r²SCAN on HSE06 geometries predicts that a Ge dopant on an Al site complexed with a Ti dopant on an Al site (Ge_Al–Ti_Al) in wurtzite AlN (No. 186) (charge +1, spin 1/2, about Cs symmetry, nucleus: Al with 4 N at 1.87 to 1.90 Å, 3.16 Å from the atom with the most spin, mean of 2 alike) (remark: the isotropic part lacks core polarization) has a ²⁷Al isotropic hyperfine coupling constant of 11.1 MHz and an axial part b of the aluminum-27 hyperfine interaction (A∥ = A_iso + 2b) of 0.94 MHz.
hybrid DFT (HSE06) gives a Tc dopant on an Al site (Tc_Al) in sapphire (Al2O3) (charge 0, spin 1, about C1 symmetry, nucleus: Al with 6 O at 1.83 to 1.98 Å, 3.27 Å from the atom with the most spin) (remark: the isotropic part lacks core polarization) a ²⁷Al isotropic hyperfine coupling constant of 7.30 MHz and an axial part b of the aluminum-27 hyperfine interaction (A∥ = A_iso + 2b) of 0.85 MHz.